DFT results

## PbSeS [P4/mbm]
r2SCAN results
E$_f$: -0.4 eV per atom

## YBaSe$_2$H [P4/mmm], with the lattice vectors of BaYSe$_2$F
PBEsol results
VRH shear modulus G: 28.61 GPa
E$_{VRH}$: 71.23 GPa
C$_{11}$: 122.9 GPa
C$_{12}$: 26.79 GPa
C$_{13}$: 11.73 GPa

## GaPtLaO$_6$ [P312]
rev-vdW-DF2 results
remark: doubtful: it includes the strain energy of another functional's geometry
E$_f$: -1.8 eV per atom

## NaScBi2O6 [R3]
WC results
volume: 14 Å3/atom

## RuCoNi2 [Imm2]
PBEsol results
average DOS within approximately ±0.2 eV of the Fermi level: 1.500 states/eV per atom
avg. Fermi velocity v$_F$: 2.192 10⁵ m/s
spin polarization ratio near the Fermi energy: -11.26 %
maximum local spin moment: 1.520 μ_B

## CuW$_6$Ta [P4/mmm]
BLYP results
calculated E$_g$: 0.0 eV

## IrB [Cmcm], (010) in-plane biaxial strain of +1.5%
HSEsol results
volume: 11 Å3/atom

## Pb2Hg2SnSe5 [R3m]
PBEsol results
calculated density: 8.602 g/cm³
average nearest-neighbor distance: 2.921 Å
lattice constant a: 4.203 Å
cell parameter along the c axis: 100.6 Å
average distance from the Hg site to its 6 nearest neighbors: 2.881 Å

## Ni$_4$Mo [I4/m], (110) in-plane biaxial strain of -2%
r2SCAN results
average DOS within approximately ±0.2 eV of the Fermi level: 0.924 states/eV per atom
strain-induced change in total energy: 10.77 meV/atom
mean in-plane stress σ$_∥$ (positive = tensile): -7.723 GPa

## Ge2N2O [Cmc21], +1% uniaxial strain along [010]
PBEsol results
static k value: 8

## Ru$_5$Mo [Cmmm]
r2SCAN results
average DOS within approximately ±0.2 eV of the Fermi level: 1.039 states/eV per atom

## CdB$_2$O$_4$ [I4/m], uniaxial ε_[001] = -3.6%, ε$_⊥$ = 0
r2SCAN results
harmonic average of the effective mass of holes over crystal directions: 1.479 m_e
strain-induced change in total energy: 18.01 meV/atom
uniaxial stress (tension positive): -15.25 GPa